With r²SCAN, we obtain for an O atom (bonded to 2 In and 2 Zn; 3.23 Å from the defect) at an O vacancy (charge 0; the missing O was bonded to 1 Ga and 2 Zn; nearest metals Ga at 1.5 Å, Zn at 1.7 Å, Zn at 1.9 Å, Ga at 2.7 Å and Ga at 2.7 Å) in amorphous InGaZnO4 (cooled at 270 K/ps) (remark: such values missed their lab check; a learned potential made the glass; includes a lasting rearrangement of the glass) a quadrupole coupling C_Q of ¹⁷O of 3.02 MHz and a field-gradient asymmetry η of 0.67.